Computed values

- V<sub>2</sub>N (space group P-31m, No. 162), Fe on the vanadium site: r2SCAN meta-GGA Bader charge of Fe 0.37 e, magnetic moment of Fe 2.66 μB, relaxation volume -0.1 Å³, shortest Fe-N distance 1.98 Å
- (0001) face of beta-Si<sub>3</sub>N<sub>4</sub> bearing 6.0 NH<sub>2</sub> and 6.0 NH species per square nanometre, Fe atom (in C4FeO4; bonded to 4 C, and to N of the surface) of the adsorbed product of the step Fe(CO)5 → Fe(CO)4* + CO, surface concentration Γ = 0.67 nm⁻²: r2SCAN on r2SCAN+rVV10 geometries (remark: the product may have lower forms; less sure, as electrons probably drifted into a level that the hole pulls down) Bader charge of Fe (with the core hole, counting its charge) 0.75 e, adsorbate's gain of Bader electrons with the core hole (which overstates the charge transfer) 0.21
- Fe_i in amorphous HfO<sub>2</sub>, total charge +2, sample mean over the set of cells: r2SCAN meta-GGA (remark: a learned potential made the glass) Bader charge of Fe (at the transition state of migration) 1.33 e, net spin moment (at the transition state of migration) 4 μB, distance from Fe to its nearest atom (at the transition state of migration) 1.82 Å, strain energy of the glass (at the transition state of migration) 3.79 eV